Computed values

DFT (r2SCAN) predicts that AuGe6P6 (space group C2/m) has a magnetic moment per atom of 0.0 μ_B/atom.

RPBE gives the orthorhombic YPd₅Ag₄ (010) surface (space group Cmmm) (slab: large) an O adsorption energy (RPBE) of 2.17 eV.

DFT (r2SCAN) predicts that the tetragonal NiPt₅GaAl (111) surface (space group P4/mmm) has a γ_surf of 1.9 J m⁻².

r2SCAN+U gives hexagonal La₃MgAlO₇ (space group P6₃) an atomic volume of 14 Å³/atom.